Simulation summary

r2SCAN+rVV10 predicts that a gain peak (mostly the umbrella of CH3 bonded to Al) in the infrared difference spectrum (after less before, reacting groups only, field normal to the surface, 20 cm-1 line width) of the step O-SiMe3* + AlMe3 → O-AlMe2* + SiMe4 (earlier: SiMe3(NMe2) binds at O-H and loses NMe2 as HNMe2) on hydroxyl-covered (0001) face of alpha-Al<sub>2</sub>O<sub>3</sub> with 15.3 bridged OH groups/nm² (1.4 nm² surface cell) (remark: not checked against measurements; the product may have lower forms) has a per-cell gain in infrared absorption intensity, given as that of one equally tall line of 33 km/mol.
r2SCAN ΔSCF gives a Ga atom (with a share of the trapped electrons; neighbours O at 1.82, 1.96 and 2.01 Å; nearest metal In at 2.64 Å; 1.63 Å from the defect) at an O vacancy (charge 0; the missing O was bonded to 2 In and 1 Ga; nearest metals Ga at 1.6 Å, In at 1.7 Å, In at 2.7 Å, In at 2.9 Å and Ga at 3.4 Å) in a-InGaO (In:Ga = 1:2) (remark: not checked against measurements; a learned potential made the glass) a Ga 2p core-level binding energy shift relative to the Ga average in the defect-free film of -0.42 eV.
RPBE predicts that Si on Ni's site at the 1/2⟨110⟩ edge dislocation in Ni (space group Fm-3m) (Burgers vector 1/2⟨110⟩, line along ⟨112⟩, glide plane (111), one defect per 8.7 Å of line) has a shortest interatomic distance to Si in the bulk crystal of 2.50 Å, a net charge on the silicon atom from Löwdin population analysis, in the bulk of -0.64 e and a m<sub>Hirshfeld</sub>(Si) in the bulk of 0.05 Bohr magnetons.
RPBE on rescaled r2SCAN geometries predicts that interstitial N paired with Ta substituting for Ru in ruthenium (Ru) (space group P6<sub>3</sub>/mmc) (96-site cell, d<sub>pair</sub> = 2.05 Å, 4 host neighbors in common, CN(N–Ru) = 5) (remark: not checked against measurements) has a binding energy E<sub>b</sub> (positive values indicate an attractive interaction) of 0.535 eV.
HSE06 on r2SCAN+rVV10 geometries predicts that Sn-doped orthorhombic Pbcn Hf<sub>0.5</sub>Zr<sub>0.5</sub>O<sub>2</sub> with 6.25% of cation sites doped (epitaxially strained to the (111) plane of the polar phase at +2% biaxial strain, in its own lowest-energy orientation, single Hf<sub>15</sub>Zr<sub>15</sub>Sn<sub>2</sub>O<sub>64</sub> SQS) (remark: not checked against measurements) has an energy relative to the polar orthorhombic Pca2_1 film of 1.6 meV per formula unit.
HSE06 hybrid DFT gives F on N's site next to Mn on Ga's site in wurtzite GaN (space group P63mc) (in its lowest form at each charge) (remark: not checked against measurements) a transition level ε(+2/+1) measured from the VBM of 0.72 eV, a pressure coefficient of ε(+2/+1) − E<sub>V</sub> of 7 meV/GPa and a pressure coefficient of the (+2/+1) transition level relative to the conduction band, as depth below the CBM of 31 meV/GPa.
r2SCAN+rVV10//rev-vdW-DF2 gives acac(ads) → CH<sub>3</sub>CCHC(CH<sub>3</sub>)O(ads) + O(ads) on Al-terminated NiAl(100) (acac: acetylacetonate) (remark: not checked against measurements) an energy change of the surface reaction, each species adsorbed on its own of -1.04 eV.
r2SCAN meta-GGA gives an O atom (neighbours Ga at 1.88 Å (which has 4 O), In at 2.16 Å (5 O), In at 2.19 Å (3 O), In at 2.40 Å (6 O); 2.51 Å from the defect) at an O vacancy holding two H (charge 0; as two H on metals; the missing O was bonded to 2 In and 1 Ga; nearest metals In at 1.8 Å, Ga at 2.0 Å, In at 2.9 Å, Zn at 3.1 Å and In at 3.3 Å) in amorphous 3:1:1 indium-gallium-zinc oxide (remark: not checked against measurements; a learned potential made the glass; includes a lasting rearrangement of the glass; with the core hole its sign may differ) an O 1s binding energy shift without final-state effects, relative to the O average in the defect-free film of 0.82 eV and an initial-state contribution to the O 1s binding energy shift, referenced to the same atom with no defect present of 0.97 eV.